Computed values

the reactant complex of the gas-phase abstraction Ir(EtCp)(CO)2 + OH → Ir(cyclo[C(CH2CH2)CHCHCHCH])(CO)2 + H2O, doublet; ωB97M-V//ωB97X-D3(BJ) (remark: not checked against measurements); enthalpy at 298 K relative to the separated reactants -64.7 kJ/mol
zincblende gallium arsenide in F-43m, #216, H–S complex (H_i–S_As), charge 0, C3v symmetry, local vibrational mode: the 3rd highest of 4, 2-fold degenerate; PBEsol at r2SCAN's lattice (remark: may lie within the host's longitudinal optical band); harmonic wavenumber (64-site cell, one k-point) 291 cm-1
single Pt atom adsorbed at the B step edge (triangular microfacet) of Pd(111); RPBE (remark: the adatom is metastable, as it's lower once it enters or rearranges the surface; the slab's magnetism may be an artefact); energy at the step's foot relative to the terrace -0.795 eV
Al2O3 on Al0.25Ga0.75N(0001), O atom (bonded to 3 Al at 1.74 to 1.84 Å; 3.3 Å from the defect's centre; 1.4 Å into the amorphous Al2O3 from the interface at the N face (000-1) of Al0.25Ga0.75N) at an N dangling bond (backed by two Ga and one Al) with O in place of the N (charge 0; 1.2 Å into the Al0.25Ga0.75N from the interface at the N face (000-1) of Al0.25Ga0.75N) in a stack; HSE06 ΔSCF (remark: atoms' shifts narrowly missed their lab check; one small model of the interface; the glass has partly ordered); core-level O 1s binding-energy shift (relative to the mean line inside the amorphous Al2O3 without the defect) 0.17 eV
solid Hg(S2CNMe2)2, molecular crystal, space group C2/c, 2 formula units per primitive cell; rev-vdW-DF2; density 2.517 g/cm³; lattice constant along the unique axis 7.447 Å
the reactant complex of the gas-phase ligand exchange SiH(N(CH3)2)3 + Zn(C2H5)2 → SiH(CH2CH3)(N(CH3)2)2 + Zn(N(CH3)2)(C2H5), singlet; ωB97X-D3(BJ); Si-N distance (bond that the reaction breaks) 1.74 Å; Si-N Mayer bond order (bond that the reaction breaks) 1.01; Zn-C distance (bond that the reaction breaks) 1.99 Å; Zn-C Mayer bond order (bond that the reaction breaks) 0.97; Si-C distance (bond that the reaction forms) 3.65 Å; Si-C Mayer bond order (bond that the reaction forms) 0.03
aqueous Si-N acid hydrolysis of SiF3-NHSiH3 (SiN cluster model) with H3O⁺, 1 extra explicit H2O, etchant concentration 1 mol/L, stepwise via adduct; ωB97M-V/SMD//B3LYP-D4 (remark: this method missed its lab check; the change with temperature is unreliable; with so few waters the barrier may be far off; ωB97M-V's Si-N barriers are far below those from measured etch rates); Gibbs energy barrier at 80 °C (largest rise from the reactants or any minimum reached first) 61.7 kJ/mol; log10 of the Eyring rate per bond in s⁻¹ (80 °C, 1 mol/L of etchant) 3.7; Gibbs energy barrier at 160 °C (largest rise from the reactants or any minimum reached first) 71.8 kJ/mol; log10 of the Eyring rate per bond in s⁻¹ (160 °C, 1 mol/L of etchant) 4.3
clean Cu(111) surface, surface Cu atom (bonded to 9 Cu, and to C of the adsorbate; 0.1 Å above the adsorbate-free surface's top heavy atom; one of 6 alike) beside the adsorbed product of the step Co(C5H5)(CO)* → Co(C5H5)* + CO* (earlier: CoCp(CO)2 dissociates at its bond to CO), surface concentration Γ = 1.14 nm⁻²; r2SCAN+rVV10 (remark: may be in another magnetic state; the product may have lower forms); shortest bond length Cu-Cu 2.48 Å; longest bond length Cu-Cu 2.56 Å; bond length Cu-C (to the adsorbate) 2.01 Å